crystal  case  theory  remark  in-plane surface stress τ in the direction of the 5.08 Å cell vector (positive in tension) [N/m]  in-plane surface stress normal to the 5.08 Å lattice vector (positive = tensile) [N/m]  magnitude of the surface shear stress along the 5.08 Å cell edge [N/m]
substrate-free ZrO2 film 6 cation layers thick, cut parallel to the (110) plane of the tetragonal P42/nmc crystal  orientation given for a 3.6 × 3.6 × 5.2 Å bulk cell, top and bottom each with 1 × (O exchanged for 2 Cl) per 26 Å²  r2SCAN+rVV10  not checked against measurements; it may have no barrier to the lower form; only metastable  -5.17  -3.53  0.71